## silicon carbide (F-43m, cubic), Tl substituting for Si at the (111) coherent twin boundary, rotational twin, charge state -1
PBEsol on r2SCAN geometries results
remark: not checked against measurements
dopant segregation energy at the site closest to the fault plane, taken from the side of the polar fault with the lower dopant energy, negative values meaning segregation is favored: -0.014 eV

## Ru (P63/mmc), Os on Ru's site at the I2 stacking fault on (0001)
PBEsol on r2SCAN geometries results
remark: not checked against measurements
ΔE_seg (site adjacent to the fault plane, nearest position, negative = segregation favored): 0.015 eV
minimum segregation energy among sites near the fault, negative if attractive: -0.006 eV